Simulation summary

According to PBEsol, neutral oxygen in an interstitial position (O_i) in WV2 (I4/mmm, No. 139) (27-atom simulation cell) has a density of states within about 0.4 eV of the Fermi level of 0.922 states/eV per atom. At the r2SCAN+SOC level, a substitutional silicon impurity at the indium site (SiIn) in Al2InIr3 (P4/mmm, No. 123) (on 1 of 4 sublattice sites) (remark: doubtful) shows a density of states within about 0.4 eV of the Fermi level of 0.227 states/eV per atom. At the rMS-RPBEl level, a neutral Ga vacancy (5-fold site) in Ba2AuGa3Ge4 (P-4m2) (30-atom cell) shows a density of states within about 0.4 eV of the Fermi level of 0.376 states/eV per atom. At the SOGGA level, a neutral As-on-Rh antisite in Ca2Rh3As (R-3m) (24-atom cell) shows a density of states within about 0.4 eV of the Fermi level of 0.528 states/eV per atom.